We ran PBEsol on rescaled r2SCAN geometries on a freestanding [10$\bar{1}$0]-oriented nanowire, 0.86 nm in diameter, of ruthenium (P6$_3$/mmc) (20 atoms per repeat) (remark: this method missed its lab check on elements' work functions) and found that its work function is 4.40 eV.
We ran rev-vdW-DF2 on the band of the rock of CH3 bonded to C (mixed with the rock of CH2 bonded to two C; rock of CH2 bonded to C and Si; the lower in wavenumber of 2 such; one mode per cell) at the reacting site after the step Si-H* + Si(nPr)(OMe)3 → Si-Si(nPr)(OMe)2* + MeOH on Si(100)-(2×1), with one H on each dimer atom (1.2 nm² cell) (remark: not checked against measurements; the product may have lower forms) and found that its infrared intensity I$_⊥$ (per cell, field perpendicular to the surface plane) is 17 km/mol.
When an inhibitor layer of butanethiol (bound by BuSH → C4H9S* + H*) on bare C54 TiSi$_2$(001) surface (1.57 nm² cell) is calculated with optB88-vdW//r2SCAN+rVV10 (remark: r2SCAN+rVV10 missed its lab check on layers' densities and losses; the slab has a lower form), the reaction energy per added molecule from 0 to 0.6 per nm² is -2.10 eV, the reaction energy per added molecule from 0.6 to 1.3 per nm² is -2.16 eV, the reaction energy per added molecule from 1.3 to 1.9 per nm² is -2.26 eV, the reaction energy per added molecule from 1.9 to 2.6 per nm² is -2.02 eV, the reaction energy per added molecule from 2.6 to 3.2 per nm² is -1.91 eV and the reaction energy per added molecule from 3.2 to 3.8 per nm² is -2.03 eV.
When the reaction SiCl2(g) + CH3* → CH2(SiHCl2)* (insertion in a surface bond) at a surface Si atom on 4H-SiC(0001) that is otherwise covered with H (a neighbouring Si bears H, 0.98 nm² cell) is calculated with RPBE//r2SCAN+rVV10 (remark: not checked against measurements), the adsorption energy before reaction (negative if bound) is 0.16 eV and the reaction energy from separated reactants to product is -0.77 eV.
We ran B3LYP-D4/C-PCM with no outer waters on [Zn(C$_2$O$_4$)$_2$(H$_2$O)]²⁻ in aqueous solution (trigonal bipyramidal, singlet, ligand bound by 4 carboxyl O; ligand, in any protonation state: oxalate) and found that its highest harmonic vibrational frequency is 3822 cm-1.
We ran r2SCAN on a Ga atom (bonded to 4 O; 3.67 Å from the defect) at interstitial H (charge +1; as a hydroxyl; nearest metals Ga at 2.4 Å, Zn at 2.4 Å, In at 3.1 Å, Ga at 3.3 Å and Ga at 3.3 Å) in amorphous InGaZnO4 of low density (5.24 g/cm³) (remark: not checked against measurements; a learned potential made the glass; without the cell's charged background, about 0.2 eV higher per unit of positive charge; with the core hole its sign may differ) and found that its initial-state chemical shift of the Ga 1s binding energy from its mean in the defect-free film is -0.19 eV and its initial-state Ga 1s core-level binding energy shift relative to the same atom in the defect-free structure is 0.13 eV.
When substitutional Al on the Si site at the CoSi$_2$(111)/3C-SiC(111) coincidence interface (both sides Si-terminated) (substituting on the most open Si site, one solute atom per 1.10 nm², matched at 9:13 surface cells, rotated by 13.9°, SiC strained by 1.5% and 1.5%) is calculated with r2SCAN (remark: not checked against measurements; an idealized interface, with no sites tried inside the SiC), the impurity segregation energy with respect to a substitutional lattice site in bulk CoSi$_2$ (negative if bound) is 0.57 eV.
We ran r2SCAN on Ge (Fd-3m) (in tension along [211], other stresses relaxed) and found that its E (small strain) is 135 GPa.
We ran binary-encounter-Bethe (BEB) theory on Hartree-Fock orbitals with an ωB97M-V threshold on gaseous Al(OMe)3 (name: trimethoxoaluminium) (remark: not checked against measurements) and found that its Maxwell-averaged electron ionisation rate coefficient ⟨σv⟩ at T$_e$ = 2 eV is 2.3e-16 m³/s, its Maxwell-averaged electron ionisation rate coefficient ⟨σv⟩ at T$_e$ = 3 eV is 2.1e-15 m³/s, its Maxwell-averaged electron ionisation rate coefficient ⟨σv⟩ at T$_e$ = 5 eV is 1.6e-14 m³/s and its Maxwell-averaged electron ionisation rate coefficient ⟨σv⟩ at T$_e$ = 10 eV is 9.1e-14 m³/s.
We ran PBEsol ΔSCF on r2SCAN+rVV10 geometries on a surface O atom (bonded to H and Si, and to Mg of the adsorbate; donating an H bond to Cl; level with the adsorbate-free surface's top heavy atom; one of 2 alike) beside the adsorbed product of the step Mg-O-H* + HfCl4 → Mg-O-HfCl3* + HCl (earlier: MgCp2 binds at O-H and loses Cp as CpH, then H2O replaces the grafted group's Cp with OH, releasing CpH) on α-cristobalite SiO2(101) with 4.9 single silanols per nm² (coverage 0.61 per nm²) (remark: its lab check passed, but had no case like this; the product may have lower forms) and found that its O 1s binding energy (referenced to the vacuum level of the adsorbate-free surface, calibrated to one measured line) is 539.02 eV and its O 1s binding energy shift relative to the substrate peak is 1.08 eV.
We ran r2SCAN-D4//ωB97X-D3(BJ) on the gas-phase electron–(SiH$_3$)$_2$O collision process yielding the SiH$_2$(OSiH$_3$)⁺ fragment ion, a neutral H atom and 2 free electrons (remark: not checked against measurements) and found that its thermochemical onset at 0 K is 11.01 eV.
We ran RPBE//rev-vdW-DF2 on the reaction CH2NH2* → CH2NH* + H* on Mo(110) and found that its forward activation barrier from the adsorbed reactant is 0.97 eV.
We ran transition-state theory on HSE06-D3(BJ)//r2SCAN+rVV10 on H2 adsorbed on a full inhibitor layer of 1,2,4-triazole (bound by triazole + NH2* → C2H2N3* + NH3; 3.4 per nm²) on amorphous Si$_3$N$_4$ surface with 4.3 NH$_2$ nm⁻² and 4.3 NH nm⁻² (1.16 nm² cell, gas at 10 Pa) (remark: r2SCAN+rVV10 missed its lab check on layers' densities and losses; one patch of a glass that a learned potential made; the slab has a lower form) and found that its log10(equilibrium coverage) of the molecularly adsorbed species at 250 °C, as a fraction of sites and with reactions neglected is -8.1.
We ran HSE06 on H_i near the a-Al$_2$O$_3$/a-InGa$_3$Zn$_2$O$_8$ interface (0.6 Å into the amorphous InGa3Zn2O8 from interface 1, bonded to 1 O at charge +1, bonded to 1 Ga + 1 Zn at charge -1) (remark: one site in one model) and found that its total spin moment in charge state +1 is 0.00 Bohr magnetons, its d$_{min}$ of the H atom (bond to O, q = +1) is 0.962 Å and its intrinsic atomic orbital charge, H atom, q = +1 is 0.38 e.
When an O atom (bonded to 1 In, 1 Ga and 1 Zn; 2.99 Å from the defect) at an O vacancy holding one H (charge +1; as H on metal; the missing O was bonded to 1 In, 1 Ga and 1 Zn; nearest metals Zn at 1.7 Å, In at 2.1 Å, Ga at 2.5 Å, Ga at 3.0 Å and Zn at 3.6 Å) in amorphous oxide with a metal composition of In:Ga:Zn = 2:1:1 is calculated with r2SCAN (remark: not checked against measurements; a learned potential made the glass; includes a lasting rearrangement of the glass; without the cell's charged background, about 0.2 eV higher per unit of positive charge; with the core hole its sign may differ), the initial-state chemical shift of the O 1s binding energy from its mean in the defect-free film is 0.23 eV and the initial-state O 1s core-level binding energy shift relative to the same atom in the defect-free structure is 0.44 eV.
When adsorbed O$_2$ on fluorinated monoclinic-phase HfO$_2$(001) with a bridging F density of 7.6 nm⁻² (coverage 0.95 per nm², intact) is calculated with r2SCAN+rVV10 (remark: not checked against measurements; one of several forms of this termination; the surface is metastable, as it has a lower form), the energy of adsorption, negative when adsorption is favorable is -0.29 eV.
When the reaction Ru(tmm)(CO)3 → Ru(tmm)(CO)2* + CO* (Ru(tmm)(CO)3 = tricarbonyl(trimethylenemethane)ruthenium) at a full inhibitor layer of pivalic acid (bound by tBuCOOH → C5H9O2* + ½ H2; 3.4 per nm²), less one molecule per cell, on pristine Cu(111) (1.48 nm² cell) is calculated with r2SCAN+rVV10 (remark: an unconfirmed saddle; the inhibitors move aside, over an unknown barrier), the transition-state Ru–C distance (reacting atoms) is 2.65 Å and the transition-state C–Cu distance (reacting atoms) is 1.88 Å.
We ran B2GP-PLYP-D3(BJ)//ωB97X-D3(BJ) on Sb⁺ production in the gas phase through e⁻ + SbF → Sb⁺ + F + 2e⁻ (remark: not checked against measurements; an atom's spin-orbit lowering may be too small) and found that its thermochemical onset at 0 K is 12.73 eV.
When Na on Ge's site in zinc-blende GeSi (F-43m) is calculated with DD-RSH-CAM + a hydrogenic model with r2SCAN's band mass (remark: not converged with the cell's size), the transition level ε(−1/0) measured from the VBM is 0.03 eV and the transition level ε(−1/0) measured down from the CBM is 0.98 eV.
We ran PBEsol on O at the C position (O$_{C}$) in rock-salt tantalum carbide (Fm$\bar{3}$m) (remark: not checked against measurements) and found that its Ω$_{rel}$ is 1.3 Å3, its slope of the defect formation energy versus biaxial strain in the (001) plane (tensile positive) is -46 meV/% and its strain derivative of the defect formation energy under uniaxial tension along [100] is -20 meV/%.
We ran ωB97M-V//PBE0-D3(BJ) on the gas-phase reaction Ta(NEtMe)5 + H2S → Ta(NEtMe)4(SH) + HNEtMe (remark: not checked against measurements; the barrier from the reactants' complex may be much higher) and found that its ΔH‡ (298 K), one step, relative to separated reactants is 23.6 kJ mol⁻¹, its ΔG‡ (298 K, 1 bar), one step, relative to separated reactants is 76 kJ mol⁻¹, its ΔG‡ (500 K, 1 bar), one step, relative to separated reactants is 110 kJ mol⁻¹ and its ΔG‡ (700 K, 1 bar), one step, relative to separated reactants is 144 kJ mol⁻¹.
When the reaction CH$_3$OH* + F* → CH$_3$O* + HF* on the Ir(211) surface is calculated with harmonic transition-state theory on r2SCAN+rVV10//rev-vdW-DF2 (remark: the same calculation in rev-vdW-DF2 missed its lab check on barriers; the saddle is mainly another motion than the bond's breaking), the log₁₀(k$_1$/s⁻¹), forward step, per site with θ = 1 for each adsorbed reactant, T = 200 °C is 8.7, the log₁₀(k$_1$/s⁻¹), forward step, per site with θ = 1 for each adsorbed reactant, T = 300 °C is 9.2, the log₁₀(k$_1$/s⁻¹), forward step, per site with θ = 1 for each adsorbed reactant, T = 400 °C is 9.5 and the lg(k$_{rev}$/s⁻¹) at 300 °C, site-normalised, unit coverages is 9.5.
We ran r2SCAN on an In atom (with a share of the trapped electrons; neighbours O at 2.10, 2.14, 2.16 and 2.32 Å; nearest metal In at 2.79 Å; 2.38 Å from the defect) at interstitial H (charge -1; as a hydroxyl; nearest metals Ga at 2.4 Å, In at 2.4 Å, Ga at 2.4 Å, In at 2.7 Å and Ga at 2.7 Å) in amorphous In-Ga oxide (In:Ga = 2:1) (remark: not checked against measurements; a learned potential made the glass; the structure isn't a minimum in HSE06; metals trap two of the electrons, and in HSE06 such forms are almost never as stable as charge +1; without the cell's charged background, about 0.2 eV higher per unit of positive charge; with the core hole its sign may differ) and found that its initial-state chemical shift of the In 1s binding energy from its mean in the defect-free film is 0.38 eV and its initial-state In 1s core-level binding energy shift relative to the same atom in the defect-free structure is 0.09 eV.
When the reaction Rh(EtCp)* → Rh(cyclo[C(CHCH3)CHCHCHCH])* + H* on Rh(111) precovered with 3.0 I per nm² (1.01 nm² cell) is calculated with harmonic transition-state theory on rev-vdW-DF2 (remark: this method missed its lab check on clean surfaces' barriers), the log10 of the forward rate constant in s⁻¹ at 200 °C is 5.1, the log10 of the forward rate constant in s⁻¹ at 300 °C is 6.4, the log10 of the forward rate constant in s⁻¹ at 400 °C is 7.3 and the lg(k$_{rev}$/s⁻¹) at 300 °C, site-normalised, unit coverages is 4.4.